DFT results

With r2SCAN with semicore states, we obtain for an O atom (bonded to 2 Ga and 1 Zn at 1.83 to 2.03 Å) (the higher in coupling of 2 such) in non-crystalline In–Ga–Zn oxide with [In]:[Ga]:[Zn] = 1:3:2 (non-defective cell, melt-quench realization 1) (remark: such values missed their lab check; a learned potential made the glass) a quadrupole coupling C_Q of ¹⁷O of 5.31 MHz.
Calculations on an O atom (bonded to 1 In and 2 Zn at 1.91 to 2.07 Å) in non-crystalline In–Ga–Zn oxide with [In]:[Ga]:[Zn] = 3:1:2 (non-defective cell, melt-quench realization 5) with r2SCAN with semicore states (remark: such values missed their lab check; a learned potential made the glass) yield a quadrupole coupling C_Q of ¹⁷O of 4.28 MHz.